Computed values

DFT (PBE) run on monoclinic Ag2CoSn (Pm) finished: V/N = 17.6 Å^3/atom